formula & symmetry & system & method & remark & result \\
\hline
gas-phase reaction Fe(CO)4(PMe3) → Fe(CO)3(PMe3) + CO & - & - & a collision-limit estimate on ωB97M-V//PBE0-D3(BJ) & not checked against measurements; unsure, as CCSD(T) disagrees; a ground state's spin is unsure & common logarithm of an upper bound on the high-pressure-limit rate constant in s⁻¹ at 200 °C 3.3; common logarithm of an upper bound on the high-pressure-limit rate constant in s⁻¹ at 300 °C 6.2; common logarithm of an upper bound on the high-pressure-limit rate constant in s⁻¹ at 400 °C 8.3 \\
a single Mo adatom on Ir(100) & - & - & transition-state theory on PBEsol with r²SCAN+rVV10's prefactor & the same calculation in r2SCAN+rVV10 missed its lab check on barriers; the prefactor is assumed, and may be tenfold off & surface exchange rate per path for the adatom at 25 °C 2.2e-07 s⁻¹; surface exchange rate per path for the adatom at 100 °C 0.0016 s⁻¹; surface exchange rate per path for the adatom at 250 °C 40 s⁻¹; surface exchange rate per path for the adatom at 400 °C 11000 s⁻¹ \\
amorphous SiO$_{2}$ surface bearing 4.1 OH groups per nm² & - & reaction Ru(acac)2(CO)2 → Ru(acac)2(CO)* + CO (Ru(acac)2(CO)2 = bis(acetylacetonato)dicarbonylruthenium) at a full inhibitor layer of acetic acid (bound by AcOH + OH* → C2H3O2* + H2O; 3.4 per nm²), 1.45 nm² supercell & HSE06-D3(BJ)//r²SCAN+rVV10 & not checked against measurements; one patch of a glass that a learned potential made; the slab has a lower form & final-state energy with products adsorbed, relative to reactants at infinite separation 1.03 eV \\
reaction Rh(acac)(CO)2* → Rh(CO)2* + acac* on Si-terminated MnP-type RhSi(011) (axes b < a < c) & - & acac: acetylacetonate & RPBE//rev-vdW-DF2 & the top lies below the separated reactants or products & activation energy (E$_{a}$) relative to the adsorbed reactant state -0.02 eV; TS energy vs. gas-phase reactant -0.93 eV \\
hexagonal Zr$_{4}$Al$_{3}$ & P6/mmm & antisite–interstitial pair (Zr_Al + Al_i), lowest-energy configuration found & r²SCAN + dilute-defect thermodynamics with r²SCAN vibrations & not checked against measurements; uses lower magnetic states in which it wasn't relaxed & log₁₀ of the thermal-equilibrium defect concentration per lattice site at 400 °C at exact stoichiometry -33.5; log10 of the equilibrium defect concentration per lattice site at 400 °C with 0.2 at.% excess Al -37.0; log10 of the equilibrium defect concentration per lattice site at 400 °C with 0.2 at.% excess Zr -29.9 \\
(La,Al):Hf$_{0.5}$Zr$_{0.5}$O$_{2}$, tetragonal P42/nmc, 3.12% La plus 3.12% Al cation-site substitution with compensating vacancies on 1.56% of O sites & - & zero stress, one Hf$_{15}$Zr$_{15}$LaAlO$_{63}$ special quasirandom structure (SQS) & r2SCAN & not checked against measurements; the tetragonal cell is distorted, and is tetragonal only on average; the cell is held, and may deform if free & mean high-frequency relative permittivity 4.86 \\
amorphous Ga-Zn-O with Ga:Zn = 5:1 & - & O atom (bonded to 3 Ga; 2.81 Å from the defect) at interstitial H (charge -1; as H on metal; nearest metals Ga at 1.5 Å, Ga at 1.8 Å, Ga at 3.0 Å, Ga at 3.1 Å and Ga at 3.2 Å) & LAK on r²SCAN geometries & such values missed their lab check; a learned potential made the glass; usually not the lowest form at this charge & oxygen-17 quadrupolar coupling C_Q 4.37 MHz \\
gaseous ZnF⁺ & - & singlet, cation of: zinc monofluoride & ωB97X-D3(BJ) & - & zero point energy (ZPE) 0.045 eV; vibrational constant ω$_{e}$ 726 cm^-1 \\
gaseous OAc⁺ & - & singlet, rearranged, cation of: the neutral radical of the acetato ligand & ωB97X-D3(BJ) & - & minimum internuclear distance r$_{min}$(C–H) 1.086 Å; d(C–C) 2.469 Å; minimum internuclear distance r$_{min}$(C–O) 1.128 Å \\
gas-phase dissociative electron attachment e⁻ + AlH(iBu) → Al(iBu) + H⁻ & - & - & r²SCAN-D4//ωB97X-D3(BJ) & not checked against measurements & thermodynamic threshold (T = 0 K) 1.61 eV \\
amorphous In-Ga-Zn oxide (In:Ga:Zn = 1:1:4) & - & Zn atom (neighbours O at 1.92, 1.95 and 1.96 Å; nearest metal Ga at 2.70 Å; 1.92 Å from the defect) at an O vacancy (charge +1; the missing O was bonded to 1 In and 2 Zn; nearest metals Zn at 1.8 Å, In at 1.9 Å, Zn at 1.9 Å, Zn at 2.9 Å and In at 3.0 Å) & HSE06 on r²SCAN geometries & a learned potential made the glass; this form is never the stable one in HSE06 & integrated s spin density within the atom's PAW sphere 0.011 electrons; p-orbital spin population in the atom's PAW sphere 0.028 electrons; net spin of d character in the atom's projector augmented-wave sphere 0.014 electrons \\
two-atom system of uncharged Na and Cl in free space & - & most stable electronic state found, plus sign indicates excess positive charge on the Cl side & scalar-relativistic r²SCAN & - & dipole moment at R = 0.4 Å -0.24 D; dipole moment at R = 0.45 Å -0.70 D; dipole moment at R = 0.5 Å -0.24 D; dipole moment at R = 0.6 Å -1.07 D; dipole moment at R = 0.7 Å -1.36 D; dipole moment at R = 0.8 Å -1.31 D \\
gas-phase abstraction Ir(MeCp)(cod) + CH3 → Ir(cyclo[C(CH2)CHCHCHCH])(cod) + CH4 & - & cod: 1,5-cyclooctadiene & ωB97M-V//ωB97X-D3(BJ) & - & Eckart tunneling correction factor for the highest transition state at 100 °C 12; Eckart tunneling correction factor for the highest transition state at 200 °C 4.2; Eckart tunneling correction factor for the highest transition state at 300 °C 2.6; Eckart tunneling correction factor for the highest transition state at 400 °C 2 \\
epitaxial Ag strained to the in-plane lattice of W(110) & - & 2 atomic layers thick & r²SCAN+rVV10 & - & WF 4.32 eV; minimum first-layer–substrate W distance 2.86 Å; net Bader charge per atom of the first layer -0.12 e; absolute Hirshfeld spin moment per atom of the top layer 0.00 Bohr magnetons; ε$_{d}$ − E$_{F}$ (top layer) -4.47 eV \\
PhSH adsorbed on bare Mo(110) & - & coverage 0.89 per nm², reacted: split into C6H5S (on Mo) and H (on Mo), 1 S-H bond opened & vdW-DF2 & the same calculation in r2SCAN+rVV10 missed its lab check; other products may be lower & reactive adsorption energy relative to the gas-phase molecule (negative = exothermic) -2.88 eV \\
two-atom system of uncharged Rb and Xe in free space & - & lowest-energy electronic state found & scalar-relativistic r²SCAN & - & E$_{HOMO}$ at R = 0.3 Å -3.75 eV; E$_{HOMO}$ at R = 0.35 Å -2.85 eV; E$_{HOMO}$ at R = 0.4 Å -3.11 eV; E$_{HOMO}$ at R = 0.45 Å -3.86 eV; E$_{HOMO}$ at R = 0.5 Å -4.42 eV; E$_{HOMO}$ at R = 0.6 Å -4.34 eV \\
SiBr adsorbed on the Si-terminated TaSi$_{2}$(10-12) surface & - & - & rev-vdW-DF2 & - & sum of net atomic Bader charges over the adsorbate -0.34 e; work function shift on adsorption at 1 adsorbate per 1.53 nm² 0.09 eV; wavenumber of the stiffest harmonic adsorbate mode 437 cm^-1 \\
neutral In–Sb bond hydrolysis in In(OH)$_{2}$(H$_{2}$O)–SbH$_{2}$ (InSb cluster model) in water & - & hydrolysis in pure water, 3 additional explicit water molecules & LC-ωPBE-D3(BJ)/SMD//B3LYP-D4 & this method missed its lab check; no saddle was found, so a constrained structure stands in for it; includes the metal's uptake of water; the metal may hold too few waters & G$_{rel}$(TS2) at 25 °C (In–Sb bond rupture, isolated reactants = 0) 60.3 kJ/mol \\
SiO$_{2}$ on the {0001} faces of 4H-SiC & - & added N atom (bonded to 3 C at 1.54 to 1.58 Å; 3.2 Å into the 4H-SiC from the interface at the Si face (0001) of 4H-SiC) at a C vacancy with 3 N in place of 3 Si beside it (charge +2; spin moment 1 μB; 3.7 Å into the 4H-SiC from the interface at the Si face (0001) of 4H-SiC) in a stack & HSE06 & one small model of the interface; includes a wider rearrangement of the stack; atoms move off their sites & q_N (IAO, ground state) -0.24 e \\
the gas-phase dissociative ionization e⁻ + MoO2Et → Mo(O)Et⁺ (rearranged) + O + 2 e⁻ & - & - & B2GP-PLYP-D3(BJ)//ωB97X-D3(BJ) & not checked against measurements; a ground state's spin is unsure & thermodynamic threshold (T = 0 K) 14.08 eV \\
beta-Si3N4 & P63/m & Sb on N's site, on the N site with 3 Si neighbours at a mean 1.74 Å, net spin 1 μB at charge +3 and 0 μB at charge +2, in a metastable form at charge +2 & HISS & it has rearranged away from the named sites; such values missed their lab check & emission FWHM at 0 K for electron capture in charge state +3 0.54 eV \\
Sb on Ta's site in amorphous TaN & - & mean over sites & r2SCAN & not checked against measurements; a learned potential made the glass; some hops don't start from their lowest state; some hops differ from the host atom's; only 2 sites gave a value; sites were chosen for an easy hop of the host's atom & dopant–vacancy pair binding energy, adjacent Ta vacancy, positive if attractive 1.05 eV; vacancy-hop activation energy relative to Ta self-diffusion (migration barrier difference minus binding energy) -2.14 eV \\
an As dangling bond (backed by one As, one Ga and one In) near the interface of Al2O3 on As-terminated In0.5Ga0.5As(001) & - & 1.3 Å into the In0.5Ga0.5As from interface 1, the upper As-terminated (001) face of In0.5Ga0.5As against Al2O3, total charge 0, reaction: As-H + H2O → As-OH + H2 & HISS & one path at one site in one model; an end point may not be fully relaxed; more than one step, with one saddle converged; not checked against measurements & saddle-point energy measured from the neutral passivated site and a gas-phase H$_{2}$O molecule at infinite separation 1.58 eV \\
Ge–O bond cleavage in GeF$_{3}$-OSiH$_{3}$ (a cluster model of SiGe oxide) by aqueous HF$_{2}$⁻ & - & 3 additional explicit H₂O, etchant at 1 mol L⁻¹, associative reaction path & r²SCAN-D4/SMD//B3LYP-D4 & this method missed its lab check & Gibbs energy of activation at 25 °C taken as the largest increase from the reactants or any preceding minimum 49.8 kJ/mol; lg(k/s⁻¹) per bond from Eyring theory at 25 °C and c(etchant) = 1 mol/L 4.1 \\